Computed values

| compound | space group | system | method | remark | ionization potential [eV] | observed |
|---|---|---|---|---|---|---|
| (001) cotunnite-type SrH2 surface | - | 18.0 Å thick layer | HSE06@PBE | - | 5.02 | - |
| (001) alpha-cristobalite-like CO2 surface | - | 7.1 Å thick layer | r²SCAN | - | 9.46 | - |
| InScO3 | C2/m | (100) surface, 23.0 Å film | DFT-LDA | - | 6.33 | - |
| galena (PbS) | Fm-3m | (001)-oriented surface, 14.8 Å thick layer | WC | - | 4.21 | PbS (Fm-3m): ionisation energy = 5 eV (photoemission threshold) |
| (11-20) Cd1 Hg1 S2 surface | P3m1 | 4.2 Å thick layer | GGA-PBEsol | - | 5.89 | - |
| Mo1 O6 W1 | Pm | 2D sheet, 2-layer | rVV10 | doubtful | 7.77 | - |
| S7 Se1 Sn4 | Cm | 2D sheet, 2-layer | PBE+D3(BJ) | doubtful | 6.39 | - |
| ScCuTe2 | P3m1 | (11-20) surface, 4.2 Å film | GGA-PBE | - | 5.09 | - |
| (001) monoclinic Ga2O3 surface | - | 22.3 Å thick layer | HSE | - | 7.87 | - |
| (100) tetragonal SrHfO3 surface | I4/mcm | 11.6 Å thick layer | GGA-PBE | - | 5.95 | - |
| Ge1 S2 | P42/nmc | 2D sheet, 2-layer | r2SCAN+rVV10 | - | 5.91 | - |
| zinc-blende BP | F-43m | (110) surface, 6.4 Å film | GGA-PBEsol | - | 5.76 | - |
| Hf1 S1 Se1 | Cm | 2D sheet, 1-layer | DFT-LDA | - | 5.91 | - |
| (010) beta-NaFeO2-type MgSiN2 surface | - | 16.2 Å thick layer | HSE06@PBE | - | 6.43 | - |
| Pt1 Se6 Sn1 Ti1 | Cm | 2D sheet, 1-layer | PBE+D3(BJ) | - | 5.30 | - |
| (010) Mg4 Se1 Te3 surface | Cm | 9.0 Å thick layer | GGA-PBE | - | 5.90 | - |